{"formula": "tantalum disilicide (TaSi2)", "sg": "P3_212, trigonal", "case": "Na_Ta defect, substituted fraction x = 1/9", "xc": "HSE06", "substitutional energy [eV]": 4.35}
{"formula": "Ga2Al3N2P3", "sg": "P1, triclinic", "case": "Ge_Al defect (site 2 of 3), substituted fraction x = 1/9", "xc": "PBEsol", "substitutional energy [eV]": 1.78}
{"formula": "intermetallic TaV5W4", "sg": "P4/mmm, tetragonal", "case": "(110) face, t_film = 8.7 Å", "xc": "r2SCAN", "surface energy per unit area [J m⁻²]": 2.96}
{"formula": "Y4SnSbSe2", "sg": "P2/m, monoclinic", "xc": "HSE06", "Debye temperature from elastic constants [K]": 295.7}
{"formula": "intermetallic Co2Ni3", "sg": "I4/mmm, tetragonal", "case": "(110) face, t_film = 3.4 Å", "xc": "HSE06", "remark": "doubtful: the run may have ended in a false, metastable or unconverged electronic or spin state", "work function φ [eV]": 4.57}
{"formula": "Ca2Ni4InSb3", "sg": "P-4m2", "xc": "HSE06", "near-Fermi-level density of states (DOS, window half-width ≈ 0.4 eV) [states/eV per atom]": 0.390}
{"formula": "intermetallic WPd3", "sg": "I4/mmm, tetragonal", "case": "(100) face, t_film = 3.8 Å", "xc": "r2SCAN", "surface energy per unit area [J m⁻²]": 2.04}
{"formula": "aluminum hafnium niobium carbide Al4Hf2NbC6", "sg": "R-3m, rhombohedral", "case": "vanadium on the hafnium site, substituted fraction x = 1/8", "xc": "r2SCAN", "a-axis length [Å]": 3.280, "unit-cell edge length c [Å]": 48.37, "⟨d⟩ from the doped site to its 6 NNs [Å]": 2.277, "volume change per atom [%]": -1.003}